Computed values

Calculations on Pd diffusing along the (10-12)[1-210] STGB of hcp Ru with PBEsol (remark: the same calculation in r2SCAN missed its lab check) yield a ΔE_sub of Pd relative to the most stable Pd state there of 0.00 eV and an E(Pd_Ru + V_Ru pair) − E(most stable Pd state there) of 1.37 eV. Calculations on interfacial diffusion of Pd at the Rh(111)/α-quartz SiO2(0001) coincidence interface with O termination (13:4 coincidence cell, rotation angle 13.9°, SiO2 strained by -1.5% and -1.5%) with RPBE (remark: the same calculation in r2SCAN missed its lab check; an idealized interface) yield a ΔE_sub of Pd relative to the most stable Pd state there of 0.00 eV, an E(Pd_Rh + V_Rh pair) − E(most stable Pd state there) of 0.11 eV and a relative energy of the Pd interstitial or interstitialcy, referenced to the most stable Pd state there of 1.15 eV.